With PET-OMat-S (machine-learned potential), we obtain for GeSi2 (P-3m1) (at 0.5 GPa) a lattice thermal conductivity (κ_xx + κ_yy + κ_zz)/3 at room temperature of 64.48 W/(m K), a phonon thermal conductivity κ_ph in the plane normal to c at room temperature of 70.99 W/(m K), a κ_L along the c axis at room temperature of 51.48 W/(m K) and an average lattice thermal conductivity of the isotopically pure crystal at room temperature of 74.20 W/(m K).
Calculations on AlIn3Sb4 (P-43m) with DFT-r2SCAN (remark: doubtful: two programs disagree under PBEsol) yield a lattice thermal conductivity (κ_xx + κ_yy + κ_zz)/3 at room temperature of 13.19 W/(m K) and an average lattice thermal conductivity of the isotopically pure crystal at room temperature of 13.27 W/(m K).
With PET-OMat-S (machine-learned potential), we obtain for ScInAl2N4 (C2/m) (+0.8% biaxial strain in the (100) plane) a lattice thermal conductivity (κ_xx + κ_yy + κ_zz)/3 at room temperature of 8.394 W/(m K) and an average lattice thermal conductivity of the isotopically pure crystal at room temperature of 8.398 W/(m K).
Calculations on Mg3Zn2O5 (R-3m) (+1.6% biaxial strain in the (0001) plane) with PET-OMAD-S (machine-learned potential) yield a lattice thermal conductivity (κ_xx + κ_yy + κ_zz)/3 at room temperature of 6.426 W/(m K), a phonon thermal conductivity κ_ph in the plane normal to c at room temperature of 7.325 W/(m K), a κ_L along the c axis at room temperature of 4.628 W/(m K) and an average lattice thermal conductivity of the isotopically pure crystal at room temperature of 6.537 W/(m K).
Calculations on HfSnO4 (P-42_1m) (2 + 2 superlattice) with DFT-PBEsol yield a lattice thermal conductivity (κ_xx + κ_yy + κ_zz)/3 at room temperature of 19.71 W/(m K), a phonon thermal conductivity κ_ph in the plane normal to c at room temperature of 17.69 W/(m K), a κ_L along the c axis at room temperature of 23.74 W/(m K) and an average lattice thermal conductivity of the isotopically pure crystal at room temperature of 19.98 W/(m K).
With DFT-r2SCAN, we obtain for MgZnO2 (P4/mmm) (at 10 GPa) a lattice thermal conductivity (κ_xx + κ_yy + κ_zz)/3 at room temperature of 32.97 W/(m K), a phonon thermal conductivity κ_ph in the plane normal to c at room temperature of 33.71 W/(m K), a κ_L along the c axis at room temperature of 31.48 W/(m K) and an average lattice thermal conductivity of the isotopically pure crystal at room temperature of 34.44 W/(m K).
Experimentally, unstrained BN (h-BN, P63/mmc) has a thermal conductivity of 602 W/(m K) (in the basal plane, 298 K, trilayer, uncertainty 247). Experimentally, unstrained BN (hexagonal, P63/mmc) has a thermal conductivity of 25.1 W/(m K) (ceramic, hot-pressed, density 2.0 g/cm3) and a thermal conductivity of 3 W/(m K) (along c, approximate value). With r²SCAN+rVV10, we obtain for h-boron nitride (+0.75% uniaxial strain along [1-100]) (remark: doubtful) a lattice thermal conductivity (κ_xx + κ_yy + κ_zz)/3 at room temperature of 260.4 W/(m K), a phonon thermal conductivity κ_ph in the plane normal to c at room temperature of 387.2 W/(m K), a κ_L along the c axis at room temperature of 6.718 W/(m K) and an average lattice thermal conductivity of the isotopically pure crystal at room temperature of 319.7 W/(m K).
Calculations on disilicon dinitride oxide (Si2N2O) (Cmc2_1) with PET-OMAD-S (machine-learned potential) yield a lattice thermal conductivity (κ_xx + κ_yy + κ_zz)/3 at room temperature of 65.51 W/(m K) and an average lattice thermal conductivity of the isotopically pure crystal at room temperature of 66.48 W/(m K).
With PET-OMAD-S (machine-learned potential), we obtain for GeSi3O8 (C2/m) a lattice thermal conductivity (κ_xx + κ_yy + κ_zz)/3 at room temperature of 40.62 W/(m K) and an average lattice thermal conductivity of the isotopically pure crystal at room temperature of 42.31 W/(m K).
Calculations on Ga3Al2Sb5 (I-4m2) with DFT-PBEsol (remark: doubtful) yield a lattice thermal conductivity (κ_xx + κ_yy + κ_zz)/3 at room temperature of 28.34 W/(m K).
When unstrained AlN (P63mc) is measured, the thermal conductivity is 170 W/(m K) (packaging ceramic) and the thermal conductivity is 250 W/(m K) (ceramic). When unstrained AlN (phase not stated) is measured, the thermal conductivity is 181 W/(m K) (ceramic, sintered with 8% YF3, yttrium aluminate second phase). With PET-OMat-S (machine-learned potential), we obtain for B1 aluminium nitride (+1.2% biaxial strain in the (001) plane) a lattice thermal conductivity (κ_xx + κ_yy + κ_zz)/3 at room temperature of 49.76 W/(m K), a phonon thermal conductivity κ_ph in the plane normal to c at room temperature of 48.24 W/(m K), a κ_L along the c axis at room temperature of 52.80 W/(m K) and an average lattice thermal conductivity of the isotopically pure crystal at room temperature of 49.79 W/(m K).
In the lab, YScO3 (cubic sesquioxide, Ia-3) shows a thermal conductivity of 4.1 W/(m K) (single crystal, undoped). With DFT-r2SCAN, we obtain for yttrium orthoscandate (YScO3) (P2_1/m) (remark: doubtful) a lattice thermal conductivity (κ_xx + κ_yy + κ_zz)/3 at room temperature of 6.372 W/(m K) and an average lattice thermal conductivity of the isotopically pure crystal at room temperature of 6.373 W/(m K).